Calculated properties

Formula  Space group  Functional  Result
Er2 Ni3 Si5  #72  r²SCAN  volume-normalized absorption cross section of a small nanosphere in water (400–700 nm) 13 μm²/μm³; volume-normalized absorption cross section of a small nanosphere in water (700–1350 nm) 5.8 μm²/μm³
Cu1 Ge1 Ni1 Rh1  #216  r²SCAN  imaginary part of the dielectric constant due to interband transitions at 3 eV 11; imaginary part of the dielectric constant due to interband transitions at 5 eV 7.9
C12H9N3O2S  #2  r2SCAN+rVV10  cell volume per atom 9.7 Å3/atom
Al2 Ce1 Ga2  #139  r²SCAN  volume-normalized absorption cross section of a small nanosphere in water (400–700 nm) 11 μm²/μm³; volume-normalized absorption cross section of a small nanosphere in water (700–1350 nm) 4.3 μm²/μm³
Hf6 Sb2 Ti1  #189  r²SCAN  unscreened plasma frequency 1.08 eV; root-mean-square Fermi velocity 2.00 ×10⁵ m/s; electrical resistivity times electron MFP 102 ×10⁻¹⁶ Ω m²; plasma frequency along the direction where it is lowest 0.98 eV; maximum Drude plasma frequency 1.24 eV; ρ × λ (best axis) 79.0 ×10⁻¹⁶ Ω m²
La2ZnSn2  C2/m  r²SCAN  La 5d partial density of states at the Fermi level per eV per La atom 0.30; La 4f partial density of states at the Fermi level per eV per La atom 0.036; Zn 3d partial density of states at the Fermi level per eV per Zn atom 0.005; Sn 5s partial density of states at the Fermi level per eV per Sn atom 0.006; Sn 5p partial density of states at the Fermi level per eV per Sn atom 0.095
Hf4 N4 Ti1  #87  r²SCAN  Ti magnetic moment 0.17 μ_B
Co1 Nb1 Ni1 Rh1  #47  r²SCAN  resistivity–mean free path product along the worst axis 22.9 ×10⁻¹⁶ Ω m²; transport spin polarisation -34 %
Mg1 Pd3 Zn3  #166  r²SCAN  unscreened plasma frequency 5.41 eV; root-mean-square Fermi velocity 6.83 ×10⁵ m/s; electrical resistivity times electron MFP 12.9 ×10⁻¹⁶ Ω m²; plasma frequency along the direction where it is lowest 5.31 eV; maximum Drude plasma frequency 5.62 eV; ρ × λ (best axis) 12.1 ×10⁻¹⁶ Ω m²
Cu3 Fe4 O12 Zn1  #204  r2SCAN+U  elastic tensor component C11 302 GPa; elastic tensor component C12 154 GPa; elastic tensor component C44 75.7 GPa
Gd(SeO4)Cl  C2/m  r²SCAN  electron mass parallel to the b-axis 3.3 mₑ; conduction-band effective mass along c 4.8 mₑ; conduction-band effective mass along the bc-plane normal 20 mₑ
Br4 K1  #2  HSE06  calculated E_g 2.69 eV
K3 Mo2 O8 Rb1  #164  r²SCAN  formation energy from the elements -2.23 eV per atom
beta-MoTe2  -  r2SCAN+rVV10  unscreened plasma frequency 1.00 eV; root-mean-square Fermi velocity 2.12 ×10⁵ m/s; electrical resistivity times electron MFP 115 ×10⁻¹⁶ Ω m²; plasma frequency along the direction where it is lowest 0.78 eV; maximum Drude plasma frequency 1.15 eV; ρ × λ (best axis) 97.0 ×10⁻¹⁶ Ω m²
Ca1 Cl6 K1 Tl1  #163  r2SCAN+rVV10  formation energy from the elements -1.87 eV per atom
AcPdIrO6  P-31c  HSE06  largest sphere-integrated Ir moment magnitude 0.89 μ_B; largest sphere-integrated O moment magnitude 0.11 μ_B
Au1 Co1 La2  #166  r²SCAN  La 5d partial density of states at the Fermi level per eV per La atom 0.44; La 4f partial density of states at the Fermi level per eV per La atom 0.051; Co 3d partial density of states at the Fermi level per eV per Co atom 0.19; Au 5d partial density of states at the Fermi level per eV per Au atom 0.025
N3 Nb1 Sr2  #15  r²SCAN  CBM effective mass 0.54 mₑ
Br7 Tl3 V1  #5  r2SCAN+U+rVV10  electric field gradient V_zz at V -7.89 ×10²¹ V/m²; quadrupole asymmetry parameter for vanadium 0.03; V NQCC (absolute value) 9.92 MHz; highest zero-field quadrupole resonance frequency of the V nuclei 2.13 MHz
Ag2 Na2 Np1 Te4  #12  r2SCAN+rVV10  band center ε_5s − E_VBM of occupied Te states -10.90 eV; Te 5p electron count per atom (filled states) 4.7; band center ε_5p − E_VBM of occupied Te states -2.33 eV
Br1 Cu3 S3 Te1  #160  r2SCAN shifted to the HSE06 gap  calculated absorption onset energy minus bandgap 0.05 eV; threshold energy for direct absorption of 10 per micrometer 2.44 eV; α_dir(589 nm) 5.2 per μm; ideal solar cell efficiency for a 0.5 μm thick absorber with direct absorption only 22.1 %
PdCu14As  Amm2  r²SCAN  cell volume per atom 12.0 Å3/atom
Ag1 Ca1 Ga2 Zn1  #119  r²SCAN  reflectance at 450 nm 52 %; reflectance at 550 nm 53 %; reflectance at 633 nm 60 %; reflectance at 650 nm 60 %
Hf3 Ir2 Mn1  #123  r²SCAN  density of states at the Fermi level with spin-orbit coupling 0.41 per eV per atom; atomization energy per atom with SOC 6.40 eV per atom
Hf6 Mn1 Te2  #189  r²SCAN  cell volume per atom 20.6 Å3/atom
Mg1 Na6 O4  #186  r2SCAN with spin–orbit coupling  spin splitting ΔE_VB 0.00 meV; spin splitting of the conduction band 0.00 meV
O4 W1 Zr1  #141  r2SCAN+U  G 143 GPa; Young's modulus (Y) 366 GPa; Poisson ratio 0.28; crystallographic density D_x 8.87 g/cm³; bulk modulus of elasticity 279 GPa; universal anisotropy index A^U 0.73
C15H15N5O2  #2  r2SCAN+rVV10  formation energy from the elements -0.14 eV per atom
Cs2 F7 Ni2 Tl1  #139  r2SCAN+U  cell volume per atom 16.5 Å3/atom
MnPt3O6  Cmmm  r2SCAN+U shifted to the HSE06 gap  n_a(589 nm) 3.23; b-axis refractive index at 589 nm 3.36; index of refraction for c-polarized light (589 nm) 2.67
C3 Ta1 V5  #12  r²SCAN  Ta 5d electron count per atom (filled states) 4.0; centre of gravity of the occupied Ta 5d states with respect to the Fermi energy -3.27 eV; V 3d electron count per atom (filled states) 3.9; centre of gravity of the occupied V 3d states with respect to the Fermi energy -2.38 eV; C 2p electron count per atom (filled states) 3.4; centre of gravity of the occupied C 2p states with respect to the Fermi energy -4.65 eV
Zr4AuC2  Cmcm  r²SCAN  imaginary part of the dielectric constant due to interband transitions at 3 eV 11; imaginary part of the dielectric constant due to interband transitions at 5 eV 8.9